Calculated properties

Ni12AlAgCu2 (No. 2) was studied in r2SCAN+rVV10 (remark: doubtful: it includes the strain energy of another functional's geometry), where its E_mix (ref. Ni6AgCu and Ni6AlCu, both C2/m) equals 3.742 meV atom⁻¹.